Calculated properties

With HISS, we obtain for Au on Hf's site in monoclinic HfO2 (P21/c) (net spin 1 μB at charge 0 and 0 μB at charge -1) (remark: one charge is never the lowest (negative U); such values missed their lab check) a spectral width of the emission at T = 0 K (e⁻ capture, initial q = 0) of 0.57 eV.